We ran r²SCAN on Li5Cd2N3 (R-3m) and found that its magnetic moment is 0.00 μB/atom.
When Ba4CoTa2NbO12 (R-3m) is calculated with r²SCAN (remark: the magnetic order is undecided), the maximum local magnetic moment is 2.50 Bohr magnetons, the volume magnetization μ0M is 0.12 T, the absolute DOS spin polarization at EF is 35 % and the energy of the lowest non-ferromagnetic order relative to the ferromagnetic state is 1 meV per magnetic atom.
We ran r²SCAN on AgCdAsS3 (P4322) and found that its bulk modulus B0 is 44 GPa.
When PoO2 (Fm-3m) is calculated with r2SCAN+rVV10, the formation energy is -1.10 eV atom⁻¹. As measured, it has a formation enthalpy of -60 kcal/mol (298 K).
When Ba4Ti3O10 (Cmce) is calculated with HSE06, the volume is 14.9 Å3/atom.
We ran r²SCAN on NaMnAs (P4/nmm) and found that its volumetric mass density is 4.13 g/cc, its formation energy ΔEcp relative to the most competing phases is -173 meV per atom and its E_coh per atom is 3.07 eV atom⁻¹. In experiments on it, the density is 4.09 g/cm³ (Cu2Sb type, measured density).
We ran r²SCAN on CrFeCo3RhSi2 (Pmm2) and found that its shear modulus G is 110 GPa and its tensile modulus is 284 GPa.
When TaWB (P3m1) is calculated with r²SCAN, the theoretical energy gap is 0.00 eV.
When Sm2MgSi2 (P4/mbm) is calculated with r²SCAN (remark: 4f moments left out), the magnetic moment is 0.00 μB/atom.
When PbY8Ta3O21 (P1) is calculated with r2SCANh, the theoretical energy gap is 2.84 eV.
We ran HSE06 on Ga(OH)2F (P21/c) and found that its volume is 8.5 Å3/atom.
We ran r²SCAN on a neutral O vacancy in LiY2AsO6 (P21/c) and found that its net magnetic moment of the vacancy supercell relative to the pristine supercell is 0.00 Bohr magnetons.